Within HSE06 on r²SCAN+rVV10 geometries, monoclinic (P21/c) HfO2 (clamped to the polar phase's (111) plane at -1% biaxial strain, in its own lowest orientation) (remark: not checked against measurements; the monoclinic phase is strongly distorted) is found to have a relative energy with respect to the ferroelectric Pca2_1 film of -4.7 meV per formula unit.